Calculated properties

| crystal | space group | theory | theoretical minimum direct energy gap [eV] |
|---|---|---|---|
| triclinic WLu$_5$LaO$_{12}$ | P1, #1 | HSE12+SOC | 4.748 |